Task: estimate the DFT (PBEsol) result for wurtzite-structure GaN containing 16.7 at.% zinc and 16.7 at.% hafnium relative to total cations ((0001) film, in-plane biaxial strain +2%, a single quasi-random Ga32Zn8Hf8N48 configuration) (remark: not checked against measurements).
Answer: unit-cell parameter a 3.326 angstrom and cell length c 5.128 angstrom